First-principles data

transition-state theory on optB88-vdW//r2SCAN+rVV10 gives WF6 adsorbed on a full inhibitor layer of bis(dimethylamino)dimethylsilane (bound by SiMe2(NMe2)2 + H* → SiC4H12N* + C2H7N; 2.1 per nm²) on amorphous SiO2 with 4.1 OH per nm² (1.45 nm² cell) (remark: not checked against measurements; one patch of a glass that a learned potential made; the slab has a lower form; with estimated vibrations) a 250 °C rate constant for desorption as the intact molecule, as log10(k/s⁻¹) of 11.3, a 400 °C rate constant for desorption as the intact molecule, as log10(k/s⁻¹) of 12.3 and a 550 °C rate constant for desorption as the intact molecule, as log10(k/s⁻¹) of 12.8.